Simulation summary

With r²SCAN, we obtain for Y2NbVO8 (I-4m2) (-0.5% (110) biaxial strain) a computed band gap Eg of 3.8 eV.
Calculations on MgBeZn4S6 (Cm) (uniaxial strain ∥ [100]: +2%) with GLLB-SC yield a harmonic mean of the directional hole effective masses of 0.662 mₑ.
Calculations on GdTiO3 (P63/mmc) with MACE-MPA-0 (machine-learned potential) yield a formation enthalpy of -3.3 eV per atom.
Calculations on PdTe5 (C2/m) (+1% (001) biaxial strain) with PET-OMat-S (machine-learned potential) yield a strain-induced change in total energy of 0.855 meV/atom and a half-trace of the in-plane stress tensor (compression negative) of 0.437 GPa.